[rev-vdW-DF2] Pt4SSe4Te3 (Cm), neutral Se-site vacancy (site 4 of 4), 24-atom cell, μi = μi(pure element) (remark: doubtful: it includes the strain energy of another functional's geometry): formation energy = 1.76 eV
[DFT (PBEsol)] Al4NiPt3Sr2 (P-4m2), neutral Al-site vacancy (site 1 of 3), 30-atom cell, μi = μi(pure element): formation energy = 2.21 eV
[DFT (r2SCAN)] MoS2Te2W (P-3m1), neutral Te-site vacancy (site 2 of 2), 48-atom cell, μi = μi(pure element) (remark: doubtful: it includes the strain energy of another functional's geometry): formation energy = 1.61 eV
[hybrid DFT (HSE06)] Heusler NbCo2Al (Fm-3m), neutral Al-on-Nb antisite, 32-atom cell, from the pure elements (remark: doubtful: it includes the strain energy of another functional's geometry): formation energy = 0.87 eV
[MS-PBEl] IrRh9Ti2 (P4/mmm), neutral Ti on the Ir site, 48-atom cell, μi = μi(pure element) (remark: doubtful: it includes the strain energy of another functional's geometry): formation energy = -2.93 eV
[hybrid DFT (HSE06)] ordered Sn0.5Ge0.5Te (C2), neutral Te on the Ge site (site 1 of 3), 36-atom cell, μi = μi(pure element) (remark: doubtful: it includes the strain energy of another functional's geometry): formation energy = 1.24 eV
[DFT (r2SCAN)] Cu9Mg2Sc (C2/m), neutral Cu-site vacancy (site 3 of 3), 36-atom cell, μi = μi(pure element): formation energy = 1.13 eV
[hybrid DFT (HSE06)] BaCa4Sr2 (P3m1), neutral Ba on the Ca site (next to 3 Ba, 6 Ca and 3 Sr), 28-atom cell, μi = μi(pure element) (remark: doubtful: it includes the strain energy of another functional's geometry): formation energy = 0.04 eV
[PET-OMat-S (machine-learned potential)] Al4Ga2N3P3 (Cm), neutral Ga-site vacancy (3-fold site), 24-atom cell, μi = μi(pure element): formation energy = 4.35 eV
[optPBE-vdW] AgAuCu2 (Pmmm), neutral Cu-site vacancy, 32-atom cell, μi = μi(pure element) (remark: doubtful: it includes the strain energy of another functional's geometry): formation energy = 0.23 eV
[r2SCAN+D3(BJ)] Al3As2GaP2 (R3m), neutral P on the Al site (next to 3 As and 1 P), 32-atom cell, μi = μi(pure element): formation energy = 3.14 eV
[hybrid DFT (HSE06)] BaCu2Sb2Se6 (P-1), neutral Se-site vacancy (next to 1 Cu and 2 Sb), 33-atom cell, μi = μi(pure element) (remark: doubtful: it includes the strain energy of another functional's geometry): formation energy = 1.22 eV
[PET-OMat-S (machine-learned potential)] RbNaIrF6 (P312), neutral H interstitial, 27-atom cell, from the pure elements: formation energy = -0.22 eV
[DFT (PBEsol)] Ca3Cu2Pt7 (C2/m), neutral Cu on the Pt site (6-fold site), 36-atom cell, μi = μi(pure element): formation energy = 0.62 eV
[r2SCAN+D3(BJ)-ATM] Ca2O7Ru2 (Imma), neutral Ca interstitial, 44-atom cell, μi = μi(pure element) (remark: doubtful: it includes the strain energy of another functional's geometry): formation energy = -3.04 eV
[r2SCAN+D3(BJ)] RbVN2 (Fd-3m), neutral V vacancy, 32-atom cell, from the pure elements: formation energy = 12.23 eV